Simulation summary

When hexagonal perovskite barium nickelate (uniaxial strain ∥ [0001]: -3%) is calculated with DFT-LDA, the lowest ω_opt(Γ) (< 0 if imaginary) is 53.75 1/cm.

When Sr2Cu3Ge [R-3m] (on the lattice of Sr2Pd3Ge) is calculated with MACE-MPA-0 (machine-learned potential), the lowest ω_opt(Γ) (< 0 if imaginary) is -44.89 1/cm.

We ran r2SCAN+D3(BJ)-ATM on CsLuO2 [P63/mmc] and found that its lowest ω_opt(Γ) (< 0 if imaginary) is 35.31 1/cm, its average ε∞ is 3.945, its mean long-wavelength refractive index is 1.986 and its optical birefringence (extraordinary minus ordinary) is -0.049.

When NiAs-type titanium monosulfide is calculated with DFT-LDA, the lowest ω_opt(Γ) (< 0 if imaginary) is 263.0 1/cm.

When Zn4MgSeTe4 [Imm2] is calculated with DFT (PBEsol), the lowest ω_opt(Γ) (< 0 if imaginary) is 35.52 1/cm.

We ran r2SCAN meta-GGA on AuYSrS3 [Cmcm] and found that its lowest ω_opt(Γ) (< 0 if imaginary) is -28.75 1/cm, its average ε∞ is 6.417 and its mean long-wavelength refractive index is 2.533.

When NaRb2TeH [P4/mmm] is calculated with PET-OMat-S (machine-learned potential), the lowest ω_opt(Γ) (< 0 if imaginary) is -57.18 1/cm.

When AlGa4ScN6 [P3m1] is calculated with PET-OMAD-S (machine-learned potential), the lowest ω_opt(Γ) (< 0 if imaginary) is 62.12 1/cm.

When InZrCu4 [F-43m] is calculated with HSE06 hybrid DFT, the lowest ω_opt(Γ) (< 0 if imaginary) is 97.69 1/cm.

When Sn2SSeTe2 [C2] is calculated with DFT (PBEsol), the lowest ω_opt(Γ) (< 0 if imaginary) is 43.87 1/cm.

We ran DFT (PBEsol) on AlGa2ScN4 [Cmmm] ((010) biaxial strain, ε = +3%) (remark: doubtful: two programs disagree under PBEsol) and found that its lowest ω_opt(Γ) (< 0 if imaginary) is 94.88 1/cm.

When zinc-blende ZnSe [F-43m] (uniaxial strain ∥ [110]: +0.5%) is calculated with DFT (PBEsol), the lowest ω_opt(Γ) (< 0 if imaginary) is 208.4 1/cm, the isotropic average of the lattice thermal conductivity tensor at room temperature is 19.24 W/mK and the average lattice thermal conductivity of the isotopically pure crystal at room temperature is 20.25 W/mK. As measured, unstrained ZnSe (F-43m) has a thermal conductivity of 0.19 W/(cm K) (300 K, lattice part).